crystal & symmetry & case & functional & remark & binding energy of interstitial bromine to the vacancy excluding ZPE (positive for attraction) [eV] & trapping energy of interstitial bromine at the vacancy (positive if trapping is favourable, including r2SCAN zero-point energy) [eV] \\
\hline
Al3Ni2 & No. 164 & bromine trapped by the nickel vacancy, bromine with 7 Al in its first coordination shell & PBEsol on rescaled r2SCAN geometries & not checked against measurements; the lowest interstitial has a host atom off its site, which may take a high barrier to reach & 1.34 & 1.34 \\
HfN & No. 225 & bromine trapped by the hafnium vacancy, Br coordinated by 6 N and 4 Hf & RPBE on rescaled r2SCAN geometries & not checked against measurements; the small cell strains the interstitial, raising its energy & 4.67 & 4.68 \\